DFT results

Crystal & Space group & System & Theory & Remark & Result \\
\hline
diffusion of the interstitial B along the (112)[1-10] symmetric tilt grain boundary in C11b MoSi2 & - & - & RPBE & not checked against measurements & segregation energy referenced to the identical defect in bulk MoSi$_{2}$ (negative values favor segregation) -1.37 eV \\
V_O near the SiO$_{2}$/Si(001) interface & - & 0.1 Å into the Si from interface 1, total charge 0, reaction: Si-Si + HCl → Si-Cl + H-Si & HSE06 & one path at one site in one model; not checked against measurements & initial-state energy relative to the isolated neutral site and gas-phase HCl 0.10 eV; TS energy referenced to the separated reactants, neutral site and gas-phase HCl 1.33 eV; formation energy of the final state from the neutral site and gas-phase HCl 0.43 eV \\
clean (110) surface of molybdenum & - & band of the antisymmetric C-H stretch of CH3 bonded to C (the highest in wavenumber of 3 such; one mode per cell) at the reacting site after the step ZnEt2 → ZnEt* + Et*, supercell cross-section 1.1 nm² & r2SCAN+rVV10 & such values missed their lab check in r2SCAN+rVV10; the product may have lower forms & harmonic vibrational frequency 3119 cm^-1; anharmonic wavenumber ν̃_anh (Morse approximation) 2988 cm^-1; harmonic frequency of the deuterated isotopologue (D replacing H) 2315 cm^-1 \\
anatase titanium dioxide & I4$_{1}$/amd & bismuth atom occupying a titanium lattice site, charge 0, spin 1/2, about D2d symmetry, nucleus: O with 2 Ti at 1.97 to 1.99 Å and 1 Bi at 2.18 Å, 2.18 Å from the atom with the most spin, mean of 2 alike & DD-PBE0 on HSE06 geometries & this charge is never the stable one & a$_{iso}$(¹⁷O) -21.1 MHz; anisotropic part b of the ¹⁷O hyperfine interaction (A∥ = a$_{iso}$ + 2b) -18.1 MHz; ¹⁷O nuclear quadrupole coupling e²Qq/h 3.56 MHz; N↑ − N↓ in the atom's Voronoi cell 0.111 electrons \\
amorphous InGaZnO$_{4}$ surface bearing 6.9 OH groups per nm² & - & reaction O-H* + O-WCl4* → (O)2WCl3* + HCl (later ligand exchange; following O-H* + WCl5 → O-WCl4* + HCl; the grafted W is bonded to one O and one OH of the surface), periodic surface cell, 1.16 nm² & r2SCAN+rVV10 & charge probably enters the slab's conduction band, so it's sensitive to the k-mesh and method; may be largely strain; one patch of a glass that a learned potential made; other bonds change too; the initial surface has a lower form; the reference surface relaxed to a lower form; the starting fragment isn't quite the equation's & zero-point correction to ΔE$_{rxn}$, to the separated products -0.12 eV \\
β-Si$_{3}$N$_{4}$(0001) functionalized with NH$_{2}$ at 6.0/nm² and NH at 6.0/nm² & - & band of the antisymmetric C-H stretch of CH2 bonded to C and Si (one mode per cell) at the reacting site after the step N-H* + Si(nPr)(OMe)3 → N-Si(nPr)(OMe)2* + MeOH, supercell cross-section 1.5 nm² & PBEsol & the product may have lower forms & ⟨d⟩ of the stretching bonds 1.109 Å \\
Al(CH3CH(CH2)CH3)(acac) adsorbed on Al/Cu-terminated θ-CuAl2(101) & - & acac: acetylacetonate & rev-vdW-DF2 & - & minimum adsorbate–surface Al–Cu distance 2.41 Å; shortest aluminum-aluminum bond from adsorbate to surface 2.96 Å; minimum adsorbate–surface O–Al distance 1.92 Å; minimum adsorbate–surface C–Al distance 2.11 Å; Al–C bond length in the adsorbate 1.97 Å; length of the longest C-C bond within the adsorbed species 1.54 Å \\
amorphous Ga2O3 & - & Ga atom (with a share of the trapped electrons; neighbours O at 1.91, 2.01, 2.01, 2.09 and 2.13 Å; nearest metal Ga at 2.73 Å; 1.72 Å from the defect) at an O vacancy (charge 0; the missing O was bonded to 4 Ga; nearest metals Ga at 1.2 Å, Ga at 1.7 Å, Ga at 2.2 Å, Ga at 2.5 Å and Ga at 3.5 Å) & r²SCAN & such values missed their lab check; a learned potential made the glass & C_Q(⁷¹Ga) -5.7 MHz; electric field gradient asymmetry parameter 0.34 \\
cubic ordered AlSb$_{0.75}$As$_{0.25}$ & P-43m & yttrium atom occupying an aluminum lattice site, atomically ordered alloy, growth limit most favourable to defect formation, yttrium and aluminum chemical potentials of -2.46 and 0 eV, respectively, measured from the elements & r2SCAN+rVV10 with HSE06 band edges & the defect may not keep this charge in a larger cell; not checked against measurements & formation energy (charge +2, Fermi level at VBM) 3.03 eV; formation energy (charge -1, Fermi level at VBM) 4.01 eV \\
reaction Ir(CH2CHCHCH2)(Cp)* + O* → Ir(CH2CHCHCH2)* + cyclo[CH(O)CHCHCHCH]* on Ir(100) & - & - & harmonic transition-state theory on r2SCAN+rVV10//rev-vdW-DF2 & the same calculation in rev-vdW-DF2 missed its lab check on barriers; the path may rise further; only an estimate, as no saddle converged & log10 of the site-normalized forward rate constant in s⁻¹ at unit coverages, 200 °C 9.1; log10 of the site-normalized forward rate constant in s⁻¹ at unit coverages, 300 °C 9.6; log10 of the site-normalized forward rate constant in s⁻¹ at unit coverages, 400 °C 10.0; log₁₀(k_−1/s⁻¹), reverse step, per site with θ = 1 for each reacting adsorbate, T = 300 °C -22.4 \\
clean (0001) surface of titanium & - & surface Ti atom (bonded to 2 H and 11 Ti; 0.3 Å below the adsorbate-free surface's top heavy atom) beside reacted SiMe3(NHSiMe3) (split into C6H12NSi2 (on Ti) and 7 × H (on Ti)), surface concentration Γ = 0.84 nm⁻² & r2SCAN ΔSCF on r2SCAN+rVV10 geometries & its lab check passed, but had no case like this; other products may be lower & Ti 2p3/2 binding energy (referenced to the Fermi level, calibrated to one measured line) 453.29 eV; Ti 2p3/2 core-level shift with respect to the substrate line -0.43 eV; initial-state contribution to the Ti 2p3/2 core-level shift relative to the substrate peak -0.46 eV; final-state (screening) contribution to the Ti 2p3/2 binding energy shift from the substrate line 0.03 eV \\
amorphous 3:2:1 indium-gallium-zinc oxide & - & Ga atom (with a share of the trapped electrons; neighbours O at 1.85, 1.90 and 1.95 Å; nearest metal Ga at 2.44 Å; 1.77 Å from the defect) at an O vacancy (charge 0; the missing O was bonded to 2 In and 2 Ga; nearest metals Ga at 1.7 Å, Ga at 1.8 Å, In at 2.0 Å, In at 2.4 Å and In at 3.5 Å) & r2SCAN ΔSCF & not checked against measurements; a learned potential made the glass; includes a lasting rearrangement of the glass & gallium 2p core-level binding energy minus its mean value in the film without defects -0.01 eV \\